Simulation summary

formula; space group; functional; result
tetragonal yttrium dicarbide; -; rev-vdW-DF2; magnetic moment 0.00 Bohr magnetons per atom
W2MgCaO8; No. 14; PBE0; magnetic moment 0.00 Bohr magnetons per atom
ZnBeGeSiN4; Pmc21; derived from a search for surface states (r²SCAN); bulk bandgap retention at the surface with a semilocal functional 95 %
SnTeO4F2; P-421m; r²SCAN+rVV10; "density 5.88 g/cc; ΔE vs. competing phases 29 meV per atom; cohesive energy 4.06 eV/atom"